{"formula": "orthorhombic intermetallic CaZnGa2", "sg": "Cmcm", "xc": "DFT-r2SCAN", "NN Ga–Ga separation [Å]": 2.60, "shortest Zn–Ga distance [Å]": 2.70, "shortest Ca–Ga distance [Å]": 3.03}
{"formula": "monoclinic europium gadolinium gold telluride (EuGdAuTe3)", "sg": "P21/m", "xc": "r2SCAN+rVV10", "shortest Au–Te distance [Å]": 2.78, "shortest Gd–Te distance [Å]": 3.05, "shortest Eu–Te distance [Å]": 3.25}